First-principles data

1. 2H-ZnS: vdW-DF3-opt2 lowest ω_opt(Γ) (< 0 if imaginary) 67.48 1/cm
2. SrLaZnIn (space group F-43m): AM05 mean atomic volume 29 Å^3/atom
3. MgYIr4 (space group F-43m): DFT (PBEsol) near-Fermi-level density of states (DOS, window half-width ≈ 0.2 eV) 0.915 states/eV per atom, Voigt–Reuss–Hill shear modulus 70.26 GPa, E_Hill 190.1 GPa, c11 270.0 GPa, c12 188.4 GPa, c44 101.0 GPa
4. Ti2W2Co2CuPt (space group Fmmm): DFT (PBEsol) mean atomic volume 13 Å^3/atom